Simulation summary

DFT-r2SCAN gives Ca₃BN₃ (P4/mmm) a calculated minimum direct energy gap of 0.896 eV. DFT-PBEsol gives HfTa₃CN₃ (Pm-3m) (remark: doubtful) a ρ(300 K) of 34 micro-ohm cm.